Calculations on parakeldyshite (ZrNa2Si2O7) with r²SCAN yield a 24 component of the elastic stiffness tensor in Voigt notation of 1.9 GPa, a 25 component of the elastic stiffness tensor in Voigt notation of 7.5 GPa, a 26 component of the elastic stiffness tensor in Voigt notation of 9.6 GPa, a 34 component of the elastic stiffness tensor in Voigt notation of -13.7 GPa, a 35 component of the elastic stiffness tensor in Voigt notation of 14.0 GPa and a 36 component of the elastic stiffness tensor in Voigt notation of 12.8 GPa. Calculations on PdRhMg4Si2 (P-6m2, No. 187) with r²SCAN yield a 11 component of the elastic stiffness tensor in Voigt notation of 225 GPa, a 12 component of the elastic stiffness tensor in Voigt notation of 95.9 GPa, a 13 component of the elastic stiffness tensor in Voigt notation of 35.9 GPa, a 33 component of the elastic stiffness tensor in Voigt notation of 131 GPa and a 44 component of the elastic stiffness tensor in Voigt notation of 61.5 GPa. Calculations on IrRh4 (I4/m, No. 87) with r²SCAN yield a 11 component of the elastic stiffness tensor in Voigt notation of 511 GPa, a 12 component of the elastic stiffness tensor in Voigt notation of 185 GPa, a 13 component of the elastic stiffness tensor in Voigt notation of 213 GPa, a 33 component of the elastic stiffness tensor in Voigt notation of 485 GPa, a 44 component of the elastic stiffness tensor in Voigt notation of 214 GPa and a 66 component of the elastic stiffness tensor in Voigt notation of 184 GPa. With r²SCAN, we obtain for GaZnSm (P6_3/mmc, No. 194) a 11 component of the elastic stiffness tensor in Voigt notation of 176 GPa, a 12 component of the elastic stiffness tensor in Voigt notation of 38.0 GPa, a 13 component of the elastic stiffness tensor in Voigt notation of 47.0 GPa, a 33 component of the elastic stiffness tensor in Voigt notation of 97.6 GPa and a 44 component of the elastic stiffness tensor in Voigt notation of 66.8 GPa. With r²SCAN+rVV10, we obtain for La6Ge2Sb3Te (C2/m, No. 12) a 11 component of the elastic stiffness tensor in Voigt notation of 125 GPa, a 12 component of the elastic stiffness tensor in Voigt notation of 21.2 GPa, a 13 component of the elastic stiffness tensor in Voigt notation of 24.3 GPa, a 22 component of the elastic stiffness tensor in Voigt notation of 92.9 GPa, a 23 component of the elastic stiffness tensor in Voigt notation of 59.6 GPa and a 33 component of the elastic stiffness tensor in Voigt notation of 89.4 GPa. With r²SCAN, we obtain for AlAuCe (Pnma, No. 62) a 44 component of the elastic stiffness tensor in Voigt notation of 44.9 GPa, a 55 component of the elastic stiffness tensor in Voigt notation of 28.8 GPa and a 66 component of the elastic stiffness tensor in Voigt notation of 26.9 GPa. Calculations on Ti2RhSe6 (C2/m, No. 12) with r²SCAN+rVV10 yield a 11 component of the elastic stiffness tensor in Voigt notation of 43.4 GPa, a 12 component of the elastic stiffness tensor in Voigt notation of 19.9 GPa, a 13 component of the elastic stiffness tensor in Voigt notation of 36.3 GPa, a 22 component of the elastic stiffness tensor in Voigt notation of 123 GPa, a 23 component of the elastic stiffness tensor in Voigt notation of 21.7 GPa and a 33 component of the elastic stiffness tensor in Voigt notation of 63.0 GPa. With r²SCAN+rVV10, we obtain for La4Sb2N2S (C2/m, No. 12) a 11 component of the elastic stiffness tensor in Voigt notation of 63.8 GPa, a 12 component of the elastic stiffness tensor in Voigt notation of 34.4 GPa, a 13 component of the elastic stiffness tensor in Voigt notation of 12.8 GPa, a 22 component of the elastic stiffness tensor in Voigt notation of 104 GPa, a 23 component of the elastic stiffness tensor in Voigt notation of 52.4 GPa and a 33 component of the elastic stiffness tensor in Voigt notation of 82.8 GPa. With r²SCAN, we obtain for BiZn2Sc5 (I4/mcm, No. 140) a 11 component of the elastic stiffness tensor in Voigt notation of 134 GPa, a 12 component of the elastic stiffness tensor in Voigt notation of 32.4 GPa, a 13 component of the elastic stiffness tensor in Voigt notation of 55.7 GPa, a 33 component of the elastic stiffness tensor in Voigt notation of 99.0 GPa, a 44 component of the elastic stiffness tensor in Voigt notation of 58.4 GPa and a 66 component of the elastic stiffness tensor in Voigt notation of 37.7 GPa. With r²SCAN+rVV10, we obtain for La3GaSb (P21/m) a 46 component of the elastic stiffness tensor in Voigt notation of 2.1 GPa. Calculations on Rb2TeBr2Cl4 (I4/m, No. 87) with r²SCAN+rVV10 yield a 11 component of the elastic stiffness tensor in Voigt notation of 28.6 GPa, a 12 component of the elastic stiffness tensor in Voigt notation of 6.8 GPa, a 13 component of the elastic stiffness tensor in Voigt notation of 12.7 GPa, a 33 component of the elastic stiffness tensor in Voigt notation of 23.5 GPa, a 44 component of the elastic stiffness tensor in Voigt notation of 6.8 GPa and a 66 component of the elastic stiffness tensor in Voigt notation of 4.9 GPa. Calculations on Sn5Ba3 (Cmcm, No. 63) with r²SCAN yield a 44 component of the elastic stiffness tensor in Voigt notation of 17.3 GPa, a 55 component of the elastic stiffness tensor in Voigt notation of 21.3 GPa and a 66 component of the elastic stiffness tensor in Voigt notation of 18.2 GPa. Calculations on C5H9N3S (P-1) with r²SCAN+rVV10 yield a 44 component of the elastic stiffness tensor in Voigt notation of 7.9 GPa, a 55 component of the elastic stiffness tensor in Voigt notation of 5.7 GPa, a 66 component of the elastic stiffness tensor in Voigt notation of 8.8 GPa, a 14 component of the elastic stiffness tensor in Voigt notation of -4.7 GPa, a 15 component of the elastic stiffness tensor in Voigt notation of 4.3 GPa and a 16 component of the elastic stiffness tensor in Voigt notation of -3.4 GPa. Calculations on C4H12F2Ga2N2O8P2 (P-1, No. 2) with r²SCAN+rVV10 yield a 11 component of the elastic stiffness tensor in Voigt notation of 69.6 GPa, a 12 component of the elastic stiffness tensor in Voigt notation of 18.4 GPa, a 13 component of the elastic stiffness tensor in Voigt notation of 35.2 GPa, a 22 component of the elastic stiffness tensor in Voigt notation of 125 GPa, a 23 component of the elastic stiffness tensor in Voigt notation of 24.0 GPa and a 33 component of the elastic stiffness tensor in Voigt notation of 71.5 GPa. With r²SCAN+U, we obtain for fredrikssonite (Mg2MnO5B) a 44 component of the elastic stiffness tensor in Voigt notation of 42.5 GPa, a 55 component of the elastic stiffness tensor in Voigt notation of 27.1 GPa and a 66 component of the elastic stiffness tensor in Voigt notation of 127 GPa. With r²SCAN+U, we obtain for Mg2NiWO6 (R3) a 15 component of the elastic stiffness tensor in Voigt notation of -4.4 GPa.